According to PBEsol, a neutral Po_Sr center in Sr2MgPoO6 (C2/m) (30-atom cell, chemical potentials of the pure elements) has an energy of formation of 4.61 eV. At the r²SCAN level, a neutral O vacancy (next to 4 Y) in Y6IrO12 (R-3) (38-atom cell, from the pure elements) shows an energy of formation of 2.57 eV.